{"compound": "CsAsF₆", "space_group": "No. 148", "system": "gap: HSE06, wavelength: 150, thickness: 500", "method": "r2SCAN with independent particles and HSE06's gap, at 150 nm", "refractive index at 150 nm, if that lies below the direct gap": 1.60, "birefringence at 150 nm, if that lies below the direct gap": 0.002}